DFT results

* vitreous CaMgSi2O6, reaction Mg-O + H2O → Mg-OH + H-O of one molecule with one Mg-O bond, at one 2.01 Å bond picked as typical, with the attacked Mg bonded to 6 O, and the leaving O to 1 Si, 2 Mg and 1 Ca at angles of 100°, 110° and 126° to the bond, with the molecule beside it, before it reacts: r2SCAN+rVV10 (remark: a learned potential made the glass; other bonds change too) q_Bader(attacked Mg) 1.69 e, partial charge (Bader) on the leaving O -1.60 e, atoms-in-molecules (AIM) net charge of the molecule's oxygen -1.34 e, Bader charge of the transferred hydrogen 0.64 e
* vitreous MgSiO3, reaction Mg-O + H2O → Mg-OH + H-O of one molecule with one Mg-O bond, at one 1.99 Å bond picked as typical, with the attacked Mg bonded to 5 O, and the leaving O to 1 Si and 2 Mg at angles of 121° and 145° to the bond, before the molecule comes: r2SCAN+rVV10 (remark: a learned potential made the glass) q_Bader(attacked Mg) 1.71 e, partial charge (Bader) on the leaving O -1.63 e
* vitreous MgAl2O4, reaction Mg-O + H2O → Mg-OH + H-O of one molecule with one Mg-O bond, at one 2.14 Å bond picked for a low product, with the attacked Mg bonded to 5 O, and the leaving O to 2 Al and 2 Mg at angles of 106°, 116° and 130° to the bond, in the product: r2SCAN+rVV10 (remark: a learned potential made the glass; other bonds change too) q_Bader(attacked Mg) 1.68 e, partial charge (Bader) on the leaving O -1.51 e, atoms-in-molecules (AIM) net charge of the molecule's oxygen -1.47 e, Bader charge of the transferred hydrogen 0.62 e